DFT results

Task: estimate the rVV10 result for the (100) surface of Mg3ZnO4 (space group P4/nmm) (6.0 Å film).
Answer: electron affinity (EA) 3.7 eV

Q: What does PBEsol give for the (311) surface of Ni3In (space group Pm-3m) (6.7 Å film)?
A: The average nearest-neighbour interatomic distance is 2.425 Å, the separation of the film's two opposite outermost atomic planes is 5.601 Å and the shortest interatomic distance is 2.325 Å.

Task: estimate the MS0 result for a (10-10)-oriented surface of hexagonal magnesium copper antimonide MgCuSb (space group #186) (slab thickness = 11.2 Å) (remark: doubtful: it includes the strain energy of another functional's geometry).
Answer: surface energy σ 1.0 J/m²

Q: What does r2SCAN give for a (100)-oriented surface of tetragonal ordered W0.5Mo0.5 (space group #129) (slab thickness = 4.4 Å) (remark: doubtful)?
A: The mean density of states in a window of roughly ±0.2 eV centred on E_F is 0.858 states/eV per atom.

Q: What does PBEsol give for a (10-10)-oriented surface of trigonal MnNi3Ga2 intermetallic (space group #164) (slab thickness = 14.0 Å)?
A: The mean density of states in a window of roughly ±0.2 eV centred on E_F is 0.596 states/eV per atom, the near-E_F spin polarization is -22.43 % and the largest atomic spin magnetic moment is 3.340 μ_B.

Task: estimate the SOGGA result for Sr4RhAg2 (space group C2/m) (remark: doubtful: it includes the strain energy of another functional's geometry).
Answer: E_form -0.1 eV atom⁻¹

Q: What does HSE06 give for orthorhombic lead tin telluride PbSn2Te3 (space group #71)?
A: The lattice constant a is 4.533 Å, the unit-cell edge length b is 6.411 Å, the length of lattice vector c is 13.61 Å, the ρ is 6.947 g/cm3, the average nearest-neighbour interatomic distance is 3.181 Å and the shortest interatomic distance is 3.170 Å.

Task: estimate the AM05 result for tetragonal zirconium cobalt platinum silicide Zr2CoPt3Si4 (space group #115) (remark: doubtful).
Answer: largest atomic spin magnetic moment 0.001 μ_B

Q: What does GAM give for an Ag-on-Mg substitution (next to 1 Bi, 1 In and 10 Mg) in hexagonal Mg14InBi intermetallic (space group #187) (1/42 substitution)?
A: The energy of substitution is -0.2 eV.

Q: What does MACE-MPA-0 (machine-learned potential) give for a Zr-on-Hf substitution in monoclinic HfMn2Ga5 intermetallic (space group #12) (1/4 substitution)?
A: The energy of substitution is -0.5 eV.

Task: estimate the r2SCAN result for trigonal ordered Sc0.5In0.5N (space group #156).
Answer: lattice constant a 3.593 Å and length of lattice vector c 15.95 Å

Task: estimate the HSE03 result for an As-on-O substitution (site 2 of 6) in monoclinic scandium zirconium oxide Sc3ZrO6 (space group #11) (1/24 substitution).
Answer: mean density of states in a window of roughly ±0.4 eV centred on E_F 0.080 states/eV per atom

Q: What does HSE06 give for tetragonal copper manganese gallium selenide CuMn4GaSe8 (space group #119)?
A: The mean density of states in a window of roughly ±0.4 eV centred on E_F is 0.286 states/eV per atom, the near-E_F spin polarization is 99.14 % and the largest atomic spin magnetic moment is 4.280 μ_B.

Q: What does LDA give for orthorhombic Y2S2Se (space group #71)?
A: The hole effective mass m_h* harmonically averaged over directions is 0.585 m₀, the Voigt–Reuss–Hill shear modulus is 27.71 GPa, the E_VRH is 71.74 GPa, the Hill-averaged Poisson ratio is 0.294 and the longitudinal sound velocity v_l (polycrystalline) is 4.789 km s⁻¹.

Q: What does PBEsol give for a (101)-oriented surface of tetragonal PtCu2 intermetallic (space group #141) (slab thickness = 10.9 Å)?
A: The mean density of states in a window of roughly ±0.2 eV centred on E_F is 0.562 states/eV per atom.

Q: What does r2SCAN give for a Sb-on-Si substitution in orthorhombic Zn2BaSi2O7 (space group #63) (1/4 substitution)?
A: The total magnetization of the cell is 1 μ_B and the largest atomic spin magnetic moment is 0.221 μ_B.

Q: What does optPBE-vdW give for a 2D slab of monoclinic PtSn4S5Se5 (space group #8) (2 monolayers)?
A: The calculated direct band gap is 0.878 eV.

Q: What does MACE-MPA-0 (machine-learned potential) give for a Nb-on-Si substitution in tetragonal tantalum silicide Ta2Si (space group #140) (1/8 substitution)?
A: The energy of substitution is 3.1 eV.

Task: estimate the r2SCAN result for a Mn-on-Sn substitution in cubic Sn6SiO8 (space group #216) (x_Mn = 8.33%).
Answer: total magnetization of the cell 5 μ_B and largest atomic spin magnetic moment 4.133 μ_B

Q: What does r2SCAN give for a Si-on-Ga substitution (next to 2 Ga, 3 Hf and 4 Zr) in monoclinic ordered Hf0.5Zr0.5Ga (space group #9) (1/16 substitution)?
A: The lattice constant a is 5.429 Å, the unit-cell edge length b is 5.429 Å, the length of lattice vector c is 10.51 Å, the mean dopant–neighbour distance over the 9 closest atoms is 2.747 Å and the relative change in volume per atom is -0.548 %.

Q: What does rVV10 give for monoclinic In8Te2Se3S3 (space group #8)?
A: The Voigt–Reuss–Hill shear modulus is 12.24 GPa, the E_VRH is 31.93 GPa and the Hill-averaged Poisson ratio is 0.304.

Q: What does HSE06+D3(BJ) give for a Cl-on-Te substitution (site 2 of 2) in rhombohedral In4Te2SeS (space group #160) (1/8 substitution) (remark: doubtful: it includes the strain energy of another functional's geometry)?
A: The energy of substitution is 0.1 eV.

Q: What does r²SCAN+SOC give for a (100)-oriented surface of orthorhombic molybdenum nickel silicide MoNiSi (space group #62) (slab thickness = 8.9 Å)?
A: The calculated energy band gap is 0.0 eV.

Q: What does PBEsol give for a (100)-oriented surface of monoclinic KO3I (space group #11) (slab thickness = 8.3 Å)?
A: The electron affinity (EA) is 2.8 eV.